Simulation summary

We ran r²SCAN on cubic TaPb₂ScO₆ (#225) and found that its directionally averaged hole effective mass (harmonic mean) is 0.500 m_e.